Relaxed structures from a DFT study of an O vacancy near the interface of nitrided SiO2 on Si(001)

They can include metastable forms and reference structures, such as a clean host or a free molecule. Learned potentials proposed many of the starting structures, and made any amorphous part.

A periodic cell (H5N9O78Si169, charge -2), relaxed in HSE06:
261
Lattice="12.1738 0 0 0 12.1738 0 0.1774 0.0424 29.7856" pbc="T T T"
O 0.728 5.754 0.161
O 4.873 9.839 0.18
O 7.214 2.589 0.333
Si 10.694 11.739 0.341
Si 1.608 0.302 0.38
Si 8.759 3.052 0.577
Si 4.014 5.377 0.581
Si 10.764 7.884 0.613
Si 6.365 10.369 0.624
Si 5.779 1.918 0.688
O 1.279 3.396 0.66
Si 8.492 6.992 0.742
Si 3.422 9.278 0.726
Si 0.063 6.339 1.584
Si 9.79 1.264 1.752
Si 1.404 2.205 1.776
Si 10.938 9.885 1.812
Si 4.852 3.664 1.926
Si 8.607 4.965 1.906
Si 3.748 7.293 1.89
Si 7.347 8.642 1.911
Si 6.099 0.036 2.017
Si 2.418 10.936 1.965
Si 11.638 1.841 3.123
Si 10.554 5.441 3.107
Si 1.832 6.758 3.14
Si 8.024 0.615 3.232
Si 6.735 4.324 3.218
Si 0.594 10.303 3.25
Si 3.076 2.968 3.27
Si 5.554 7.917 3.252
Si 9.164 9.287 3.25
Si 4.235 11.641 3.31
Si 0.035 0.022 4.542
Si 7.377 2.473 4.548
Si 11.054 3.651 4.539
Si 2.427 4.885 4.5
Si 9.854 7.331 4.453
Si 6.144 6.108 4.615
Si 1.247 8.509 4.598
Si 4.895 9.758 4.578
Si 3.698 1.242 4.703
Si 8.577 11.025 4.671
Si 9.206 3.08 5.903
Si 0.661 4.277 5.927
Si 4.267 5.487 5.895
Si 8.025 6.725 5.878
Si 11.598 7.916 5.928
Si 3.085 9.131 5.937
Si 6.721 10.376 5.949
Si 1.835 0.615 5.966
Si 5.572 1.857 5.962
Si 10.43 11.609 5.97
Si 6.139 0.019 7.316
Si 9.807 1.267 7.294
Si 1.262 2.465 7.301
Si 4.914 3.688 7.289
Si 8.601 4.911 7.269
Si 0.045 6.101 7.29
Si 3.69 7.3 7.288
Si 7.373 8.532 7.268
Si 11.017 9.748 7.295
Si 2.472 10.951 7.297
Si 7.985 0.626 8.64
Si 6.754 4.316 8.627
Si 5.536 7.91 8.629
Si 9.184 9.147 8.647
Si 4.301 11.57 8.65
Si 11.622 1.866 8.665
Si 3.091 3.064 8.658
Si 10.405 5.515 8.657
Si 1.871 6.702 8.661
Si 0.669 10.325 8.664
Si 3.685 1.222 9.994
Si 7.371 2.469 9.958
Si 11.036 3.705 10.009
Si 2.509 4.897 10.037
Si 6.148 6.117 10.031
Si 9.79 7.333 10.033
Si 1.265 8.508 10.048
Si 4.899 9.727 10
Si 8.573 10.968 10.001
Si 0.062 12.176 9.979
Si 5.535 1.851 11.289
Si 9.198 3.089 11.317
Si 6.734 10.338 11.337
Si 10.424 11.557 11.331
Si 1.872 0.578 11.363
Si 0.681 4.29 11.392
Si 4.327 5.534 11.42
Si 7.969 6.724 11.405
Si 11.611 7.915 11.418
Si 3.088 9.113 11.41
Si 9.838 1.25 12.613
Si 6.074 12.181 12.624
Si 1.316 2.426 12.689
Si 4.989 3.659 12.682
Si 8.59 4.866 12.733
Si 0.081 6.098 12.793
Si 3.714 7.347 12.848
Si 7.313 8.543 12.761
Si 11.012 9.77 12.757
Si 2.429 10.929 12.766
Si 7.956 0.657 13.842
Si 11.656 1.805 14.021
Si 3.168 3.048 14
Si 4.288 11.541 14.05
Si 6.775 4.276 14.102
Si 10.417 5.422 14.117
Si 9.163 9.17 14.074
Si 1.868 6.718 14.209
Si 5.545 7.975 14.234
Si 0.623 10.307 14.214
Si 7.401 2.368 15.337
Si 8.518 11.112 15.278
Si 3.769 1.232 15.357
Si 2.665 4.841 15.401
Si 9.764 7.29 15.377
Si 12.206 0.036 15.502
Si 11.076 3.569 15.465
Si 6.026 6.004 15.51
Si 4.877 9.846 15.579
Si 1.297 8.525 15.657
Si 5.757 1.279 16.598
Si 9.377 2.407 16.623
Si 6.589 11.194 16.636
Si 10.118 12.172 16.643
Si 1.884 0.911 16.716
Si 0.948 3.87 16.656
Si 7.853 6.936 16.671
Si 4.565 4.66 16.808
Si 11.408 8.085 16.835
Si 3.298 8.65 16.916
H 10.826 9.457 16.906
O 7.168 8.442 17.013
O 1.386 2.391 17.247
O 0.728 4.86 17.94
H 5.613 1.735 18.001
O 2.334 12.17 18.003
O 9.039 3.199 18.073
O 4.156 5.532 18.186
N 9.978 11.355 18.209
N 7.201 10.789 18.304
O 0.442 10.476 18.379
Si 7.037 9.09 18.504
N 3.05 9.507 18.514
Si 1.988 10.802 18.802
Si 8.424 6.679 18.951
Si 8.476 11.659 19.04
Si 11.193 7.475 19.181
O 5.615 8.761 19.164
Si 11.212 10.585 19.167
O 8.203 1.089 19.268
O 8.175 8.272 19.352
Si 8.385 2.693 19.463
Si 0.855 5.239 19.497
O 7.182 5.844 19.548
N 9.961 6.203 19.629
Si 3.801 5.708 19.722
O 0.423 6.801 19.68
Si 4.095 8.799 19.683
O 6.916 3.288 19.859
N 10.969 9.025 20.021
O 2.348 5.041 20.07
O 3.72 7.279 20.118
O 11.902 4.362 20.277
O 1.962 11.092 20.408
O 11.339 11.706 20.361
Si 6.538 4.735 20.501
O 4.946 4.945 20.613
O 8.757 11.152 20.566
Si 10.378 4.807 20.653
N 9.397 3.304 20.762
O 4.069 9.717 21.041
Si 10.077 11.677 21.37
Si 2.892 10.643 21.638
Si 10.727 9.031 21.742
O 7.301 4.965 21.927
O 9.817 0.896 22.055
O 10.486 5.333 22.214
O 9.424 8.206 22.23
Si 9.312 2.402 22.264
O 3.414 12.011 22.335
O 10.464 10.508 22.392
O 12.019 8.498 22.573
O 2.126 9.778 22.765
O 7.86 2.232 23.022
O 5.816 0.549 23.075
O 10.382 3.002 23.308
Si 7.034 5.644 23.357
Si 10.977 4.484 23.499
O 5.436 5.555 23.467
O 7.442 7.203 23.521
Si 4.285 0.357 23.564
O 0.411 4.444 23.621
Si 0.917 9.143 23.593
Si 8.738 8.172 23.698
Si 6.977 1.245 23.967
O 2.889 5.265 24.016
O 3.839 1.803 24.178
O 8.365 9.643 24.309
O 7.766 4.78 24.523
O 7.874 0.067 24.569
Si 4.368 5.455 24.634
H 9.657 7.548 24.644
O 1.398 7.948 24.575
O 0.33 10.287 24.567
Si 1.562 4.666 24.716
O 4.169 11.431 24.753
O 10.347 5.029 24.884
O 10.25 11.449 25.093
O 6.183 1.984 25.22
Si 8.697 10.994 25.15
Si 4.631 2.489 25.441
O 4.661 4.109 25.491
O 4.523 6.81 25.503
O 1.877 3.331 25.563
Si 8.953 4.646 25.618
Si 11.626 10.922 25.741
O 1.093 5.69 25.853
Si 0.88 7.261 25.94
O 5.35 9.414 25.908
O 11.485 7.451 26.232
Si 4.355 10.683 26.151
O 9.039 3.162 26.265
Si 5.253 7.884 26.469
O 0.308 12.06 26.496
O 2.977 10.035 26.722
O 8.338 10.781 26.714
O 8.688 5.666 26.822
O 6.722 7.384 26.836
N 3.779 2.081 26.91
O 11.235 9.884 26.909
Si 2.285 2.952 27.082
O 1.676 7.827 27.213
O 9.202 8.197 27.261
Si 10.798 8.406 27.33
O 4.837 11.776 27.262
O 10.796 1.531 27.492
Si 8.137 7.011 27.492
Si 9.384 2.29 27.593
O 1.155 2.017 27.712
Si 2.854 8.764 27.729
Si 12.229 0.859 27.766
H 7.265 1.359 27.776
O 4.271 7.968 27.755
N 8.229 1.065 27.852
Si 4.202 0.878 28.06
O 2.317 4.247 28.077
Si 8.437 11.566 28.127
O 9.516 3.325 28.849
O 11.323 8.091 28.809
O 9.859 11.359 28.898
O 2.941 0.452 28.984
O 5.338 1.501 29.026
O 7.303 10.872 29.048
O 7.956 6.773 29.064
H 5.083 5.619 29.195
O 2.564 9.198 29.242
N 0.206 0.129 29.35
Si 2.074 4.692 29.635

A periodic cell (H10N18O157Si338), relaxed in HSE06:
523
Lattice="12.1738 12.1738 0 -12.1738 12.1738 0 0.1774 0.0424 29.7856" pbc="T T T"
O 0.735 5.75 0.16
O -7.296 9.833 0.19
O 4.875 9.833 0.19
O 0.736 17.928 0.164
Si -1.471 11.73 0.344
Si 10.701 11.73 0.341
O -4.957 14.765 0.338
O 7.215 14.762 0.338
Si -10.561 12.469 0.376
Si 1.612 12.47 0.377
Si 4.02 5.376 0.578
Si -1.405 7.883 0.612
Si -5.803 10.362 0.625
Si 6.367 10.362 0.627
Si -3.409 15.22 0.575
Si 8.762 15.22 0.577
Si 4.021 17.55 0.58
Si -1.409 20.054 0.615
O 1.286 3.397 0.667
Si -3.676 6.993 0.748
Si -8.747 9.273 0.733
Si 3.424 9.273 0.731
Si -6.392 14.089 0.682
Si 5.78 14.085 0.682
O 1.283 15.574 0.669
Si -3.681 19.162 0.745
Si 0.069 6.337 1.577
Si 0.068 18.512 1.581
Si 1.409 2.2 1.773
Si -1.231 9.88 1.821
Si -2.38 13.433 1.751
Si 9.793 13.432 1.751
Si 1.409 14.376 1.773
Si -1.231 22.054 1.819
Si -3.563 4.961 1.906
Si 3.752 7.288 1.894
Si -4.822 8.64 1.919
Si 7.35 8.638 1.916
Si -7.319 15.836 1.922
Si 4.855 15.834 1.922
Si -3.561 17.134 1.907
Si 3.753 19.462 1.897
Si -9.753 10.933 1.968
Si 2.42 10.933 1.968
Si -6.071 12.208 2.014
Si 6.102 12.207 2.018
Si -0.533 1.838 3.12
Si -1.616 5.442 3.106
Si 1.835 6.755 3.14
Si -0.533 14.013 3.121
Si -1.615 17.615 3.11
Si 1.835 18.93 3.143
Si -4.147 12.788 3.229
Si 8.027 12.787 3.229
Si -5.436 16.495 3.215
Si 6.737 16.496 3.214
Si -6.616 7.916 3.258
Si 5.557 7.915 3.255
Si -3.007 9.286 3.257
Si 9.167 9.284 3.254
Si 0.597 10.302 3.255
Si -7.936 11.639 3.308
Si 4.236 11.639 3.31
Si -9.093 15.14 3.268
Si 3.08 15.141 3.268
Si 0.598 22.475 3.253
Si 0.037 0.021 4.542
Si -1.117 3.649 4.535
Si 2.43 4.882 4.497
Si -2.319 7.328 4.456
Si 0.035 12.196 4.543
Si -4.794 14.646 4.546
Si 7.379 14.647 4.544
Si -1.117 15.822 4.538
Si 2.43 17.056 4.499
Si -2.317 19.504 4.458
Si -6.026 6.104 4.615
Si 1.249 8.506 4.598
Si -7.278 9.759 4.578
Si 4.896 9.757 4.577
Si -6.025 18.278 4.613
Si 1.251 20.683 4.6
Si -3.597 11.027 4.672
Si 8.578 11.025 4.669
Si -8.471 13.414 4.702
Si 3.699 13.416 4.702
Si -2.966 3.08 5.899
Si 0.663 4.276 5.923
Si 4.27 5.487 5.891
Si -4.148 6.721 5.88
Si -0.575 7.917 5.929
Si -9.087 9.134 5.939
Si 3.086 9.132 5.936
Si -5.454 10.38 5.949
Si 6.722 10.377 5.946
Si -2.966 15.252 5.902
Si 0.664 16.45 5.926
Si 4.269 17.661 5.894
Si -4.145 18.896 5.878
Si -0.572 20.094 5.933
Si -1.747 11.612 5.971
Si 10.43 11.608 5.969
Si -10.336 12.791 5.965
Si 1.834 12.794 5.966
Si -6.598 14.03 5.961
Si 5.574 14.033 5.957
Si 1.263 2.466 7.3
Si -3.574 4.905 7.272
Si 0.045 6.099 7.283
Si 3.692 7.3 7.283
Si -4.804 8.534 7.26
Si 7.376 8.533 7.26
Si -1.158 9.751 7.293
Si -9.7 10.956 7.298
Si 2.471 10.956 7.291
Si -6.032 12.195 7.321
Si 6.142 12.196 7.31
Si -2.37 13.441 7.298
Si 9.807 13.441 7.288
Si 1.258 14.641 7.307
Si -7.257 15.862 7.282
Si 4.915 15.861 7.284
Si -3.571 17.081 7.27
Si 0.048 18.274 7.286
Si 3.691 19.475 7.286
Si -1.151 21.928 7.3
Si -6.638 7.914 8.624
Si 5.54 7.912 8.62
Si -2.997 9.15 8.638
Si 9.184 9.148 8.643
Si 4.3 11.58 8.64
Si 7.987 12.804 8.636
Si -5.42 16.485 8.625
Si 6.75 16.482 8.63
Si -0.555 1.865 8.659
Si 3.095 3.068 8.65
Si -1.766 5.511 8.654
Si 1.869 6.705 8.65
Si 0.666 10.338 8.659
Si -7.874 11.58 8.653
Si -4.188 12.801 8.652
Si -0.56 14.043 8.671
Si 3.094 15.241 8.655
Si -1.763 17.686 8.653
Si 1.871 18.88 8.657
Si 0.673 22.515 8.672
Si -1.146 3.696 10.005
Si 2.506 4.899 10.024
Si -6.027 6.12 10.024
Si 6.154 6.12 10.02
Si -2.395 7.334 10.015
Si 1.257 8.513 10.029
Si -7.272 9.734 9.993
Si 4.904 9.736 9.979
Si -3.591 10.965 10.007
Si 8.584 10.975 9.992
Si -12.104 12.195 9.993
Si 0.062 12.184 9.985
Si -8.488 13.409 9.998
Si 3.685 13.4 9.993
Si -4.808 14.644 9.971
Si 7.365 14.635 9.967
Si -1.153 15.88 10.019
Si 2.505 17.073 10.029
Si -2.382 19.504 10.021
Si 1.263 20.687 10.042
Si -2.984 3.09 11.322
Si -5.441 10.345 11.333
Si 6.736 10.354 11.315
Si -1.743 11.561 11.345
Si 10.427 11.57 11.334
Si -6.645 14.033 11.307
Si 5.528 14.015 11.306
Si -2.994 15.276 11.34
Si 0.681 4.278 11.375
Si 4.328 5.54 11.397
Si -4.205 6.717 11.398
Si -0.583 7.934 11.39
Si 3.085 9.13 11.374
Si -10.295 12.795 11.383
Si 1.874 12.771 11.366
Si 0.681 16.457 11.384
Si 4.325 17.713 11.407
Si -4.196 18.886 11.395
Si -0.572 20.103 11.408
Si 3.087 21.3 11.398
Si -6.088 12.185 12.633
Si 6.078 12.166 12.643
Si -2.335 13.432 12.617
Si 9.839 13.431 12.618
Si 1.326 2.466 12.74
Si -3.592 4.867 12.743
Si 0.02 6.088 12.721
Si -4.833 8.552 12.742
Si 7.359 8.564 12.709
Si -9.745 10.944 12.749
Si 2.426 10.929 12.745
Si 1.314 14.612 12.709
Si 4.987 15.845 12.675
Si -7.19 15.859 12.687
Si 3.709 7.363 12.799
Si -1.16 9.766 12.77
Si -3.607 17.051 12.775
Si 0.042 18.263 12.756
Si 3.708 19.527 12.831
Si -1.17 21.952 12.757
Si -4.214 12.845 13.85
Si 7.962 12.825 13.848
Si -0.525 1.818 14.035
Si -7.899 11.564 14.035
Si -0.52 13.975 14.029
Si 3.193 15.219 14.011
Si -1.762 5.415 14.117
Si 1.805 6.731 14.083
Si 5.583 8.001 14.139
Si -3.01 9.18 14.091
Si 9.164 9.18 14.087
Si 4.267 11.521 14.051
Si -8.97 15.278 14.06
Si 6.769 16.417 14.111
Si -1.754 17.582 14.13
Si 1.825 18.897 14.149
Si -6.605 7.979 14.193
Si 0.639 10.321 14.212
Si -5.442 16.454 14.153
Si 0.616 22.531 14.19
Si -3.64 11.133 15.29
Si 8.522 11.12 15.299
Si 2.54 4.94 15.387
Si -2.382 7.29 15.369
Si -8.408 13.41 15.377
Si 3.765 13.384 15.363
Si -4.768 14.541 15.361
Si 7.413 14.521 15.353
Si 2.525 16.999 15.367
Si -2.394 19.459 15.368
Si -1.12 3.57 15.482
Si 6.092 6.126 15.502
Si -7.211 9.883 15.545
Si 0.024 12.207 15.51
Si 12.187 12.23 15.521
Si -1.116 15.72 15.482
Si 6.167 18.222 15.489
Si 1.231 8.463 15.6
Si 4.952 9.819 15.558
Si 1.177 20.696 15.592
Si -6.41 13.441 16.618
Si 5.76 13.428 16.607
Si 0.898 3.893 16.695
Si 4.046 6.225 16.714
Si -4.241 6.973 16.719
Si -5.541 11.214 16.681
Si 6.611 11.191 16.687
Si -2.046 12.169 16.672
Si 10.111 12.173 16.682
Si 1.884 13.045 16.718
Si -10.304 13.1 16.725
Si -2.8 14.571 16.657
Si 9.372 14.58 16.663
Si 0.897 15.993 16.71
Si 4.171 17.998 16.714
Si -4.263 19.153 16.71
Si 3.272 8.643 16.818
Si 3.186 21.068 16.799
Si -0.777 8.06 16.869
H -1.336 9.441 16.903
Si -0.807 20.257 16.872
H -1.386 21.63 16.926
O -4.932 8.481 17.012
O 7.251 8.497 17.017
O 3.707 19.535 17.008
O 1.415 2.425 17.243
O 1.409 14.528 17.274
O 2.371 12.045 17.931
O 0.717 4.879 17.975
O -9.854 12.159 17.995
H -6.587 13.994 17.986
H 5.577 13.987 17.972
O 0.733 17.009 17.969
O -3.128 15.375 18.093
O 9.025 15.375 18.099
O 4.141 5.539 18.205
N -2.185 11.333 18.22
N 9.96 11.341 18.232
O 4.23 17.348 18.212
N -4.965 10.798 18.338
N 3.034 9.355 18.448
N -9.163 9.495 18.44
O 0.438 10.412 18.363
N 7.18 10.792 18.356
O 0.419 22.646 18.379
Si -5.129 9.099 18.514
Si 7.048 9.089 18.526
Si 1.99 10.703 18.765
Si -10.218 10.804 18.812
Si -3.761 6.679 19.013
O 5.582 8.682 19.047
O -6.605 8.756 19.034
Si -3.754 18.849 19.001
Si -3.672 11.659 19.073
Si 8.473 11.662 19.086
Si -0.987 7.46 19.228
Si -0.954 10.558 19.184
Si -0.982 19.637 19.223
Si -0.977 22.747 19.195
O -3.95 13.26 19.265
O 8.195 13.262 19.277
O -4.045 8.268 19.406
O 8.145 8.264 19.405
Si 0.837 5.226 19.544
O -5.016 5.824 19.542
Si -3.774 14.861 19.489
Si 8.382 14.863 19.498
Si 0.846 17.388 19.532
O -5.005 17.99 19.528
Si -8.102 8.748 19.608
N -2.222 6.198 19.665
O 0.423 6.791 19.715
Si 4.106 8.753 19.678
Si 3.814 17.771 19.726
N -2.215 18.372 19.656
O 0.431 18.957 19.685
Si 3.79 5.681 19.774
O -5.255 15.442 19.857
O 6.908 15.452 19.877
O 3.723 19.373 19.936
N -1.209 9.009 20.037
N -1.206 21.186 20.039
O 2.342 5.013 20.085
O 2.347 17.164 20.076
O 3.722 7.252 20.151
O -0.289 4.344 20.3
O -0.283 16.52 20.3
O 2.007 11.003 20.355
O -10.198 11.051 20.407
O -0.801 11.685 20.361
O 11.34 11.697 20.375
Si -5.626 16.883 20.511
Si 6.548 16.894 20.538
O 4.946 4.897 20.593
O 8.764 11.149 20.599
O -3.382 11.151 20.588
Si -1.81 4.793 20.699
Si -1.804 16.97 20.694
O 4.952 17.097 20.663
N -2.784 3.296 20.789
N -2.777 15.474 20.783
O -8.141 9.619 20.977
O 4.115 9.714 20.984
Si -2.054 11.675 21.39
Si 10.09 11.673 21.406
Si -9.263 10.585 21.639
Si 2.923 10.61 21.626
Si -1.432 9.02 21.775
Si -1.44 21.191 21.776
O -4.869 17.14 21.922
O 7.325 17.151 21.938
O -2.309 13.078 22.047
O 9.834 13.072 22.069
O -1.691 5.328 22.244
O -2.737 8.201 22.247
O -1.689 17.506 22.24
O -2.746 20.369 22.244
O -8.697 11.94 22.305
O 3.424 11.984 22.308
Si -2.85 14.565 22.292
Si 9.306 14.566 22.301
O -1.674 10.504 22.405
O 10.482 10.498 22.412
O -0.127 8.487 22.573
O -0.138 20.655 22.577
O 2.165 9.719 22.73
O 2.146 21.902 22.761
O -4.308 14.381 23.016
O 7.846 14.386 23.024
O -6.333 12.683 23.077
O 5.813 12.694 23.072
O -1.8 3 23.333
O -1.785 15.176 23.326
Si -5.129 5.643 23.383
Si -5.138 17.807 23.368
Si -1.193 4.477 23.535
O 5.438 5.539 23.454
O -4.725 7.202 23.53
Si -1.191 16.657 23.532
O 5.447 17.718 23.47
O -4.733 19.367 23.517
O 0.414 4.434 23.624
Si 0.949 9.13 23.598
Si -7.866 12.488 23.562
Si 4.279 12.508 23.561
O 0.416 16.623 23.628
Si 0.929 21.298 23.612
Si -3.427 8.165 23.721
Si -3.437 20.331 23.717
O 2.894 5.249 24
Si -5.186 13.395 23.976
Si 6.967 13.393 23.975
O 2.897 17.428 24.011
O -8.326 13.936 24.16
O 3.833 13.954 24.169
O -3.791 9.641 24.312
O 8.372 9.631 24.314
O -4.393 4.773 24.534
O 0.375 10.302 24.543
O -4.398 16.937 24.518
Si 4.37 5.436 24.629
O 1.411 7.939 24.588
O -4.266 12.236 24.574
O 7.881 12.222 24.562
Si 4.373 17.614 24.639
O 1.4 20.107 24.595
O 0.345 22.463 24.554
Si 1.573 4.652 24.717
H -2.504 7.534 24.657
O -8.005 11.394 24.746
O 4.145 11.402 24.738
Si 1.573 16.831 24.724
H -2.517 19.697 24.655
O -1.819 5.024 24.915
O -1.827 17.198 24.91
O -1.894 11.434 25.079
O 10.258 11.437 25.086
Si -3.448 10.988 25.16
Si 8.705 10.982 25.159
O -5.99 14.136 25.215
O 6.172 14.131 25.22
Si -7.545 14.635 25.429
Si 4.622 14.642 25.438
O 4.53 6.787 25.5
O -7.511 16.255 25.467
O 4.665 16.261 25.481
O 4.529 18.966 25.508
O 1.888 3.314 25.556
Si -3.216 4.635 25.644
O 1.884 15.491 25.562
Si -3.226 16.805 25.635
Si -0.516 10.914 25.729
Si -0.539 23.087 25.737
O 1.112 5.676 25.853
O -6.819 9.394 25.913
O 5.339 9.397 25.896
O 1.11 17.849 25.865
Si 0.888 7.244 25.952
Si 0.884 19.416 25.962
Si 4.344 10.665 26.145
O -0.682 7.423 26.238
Si -7.816 10.661 26.156
O -0.687 19.598 26.244
O -3.138 15.318 26.268
O 9.04 15.32 26.271
Si -6.918 7.867 26.478
Si 5.25 7.87 26.467
O 0.328 12.051 26.497
O 0.315 24.221 26.496
O -9.194 10.017 26.728
O 2.97 10.02 26.725
O -3.807 10.773 26.719
O 8.347 10.772 26.72
O -3.486 5.652 26.847
O -5.446 7.369 26.837
O 6.722 7.38 26.834
O -3.505 17.823 26.834
O -0.912 9.862 26.881
N -8.393 14.236 26.901
N 3.776 14.24 26.908
O -0.933 22.038 26.892
Si 2.29 2.938 27.08
Si 2.286 15.116 27.086
O 1.676 7.81 27.228
O 4.833 11.764 27.248
O 1.676 19.987 27.233
O -2.963 8.188 27.253
Si -1.366 8.395 27.324
O -7.333 11.762 27.258
O -2.97 20.356 27.258
Si -1.375 20.567 27.33
Si -4.032 7.007 27.5
O -1.378 13.683 27.488
O 10.798 13.688 27.494
Si -4.042 19.177 27.497
Si -2.786 14.448 27.598
Si 9.389 14.449 27.601
O 1.159 2.007 27.713
Si 2.855 8.752 27.735
O 1.154 14.187 27.721
Si 2.859 20.924 27.739
Si 0.06 0.848 27.765
O 4.271 7.955 27.755
Si 0.06 13.022 27.765
H -4.906 13.52 27.812
H 7.268 13.522 27.798
O 4.274 20.125 27.764
N -3.94 13.226 27.87
N 8.232 13.227 27.866
O 2.326 4.232 28.076
Si -3.726 11.553 28.135
Si 8.442 11.555 28.134
Si -7.965 13.038 28.056
Si 4.205 13.036 28.056
O 2.324 16.411 28.08
O -0.848 8.101 28.811
O -0.852 20.271 28.815
O -2.65 3.315 28.853
O -2.304 11.339 28.906
O 9.866 11.342 28.904
O -2.647 15.488 28.851
O -9.225 12.617 28.987
O 2.947 12.613 28.986
O -6.829 13.667 29.021
O 5.344 13.658 29.022
O -4.217 6.786 29.074
O -4.862 10.854 29.05
O 7.308 10.86 29.054
O -4.222 18.948 29.072
H 5.099 5.632 29.202
O 2.568 9.189 29.249
H 5.1 17.802 29.204
O 2.57 21.364 29.251
N 0.211 0.12 29.352
N 0.211 12.294 29.353
Si 2.08 4.687 29.63
Si 2.08 16.863 29.634
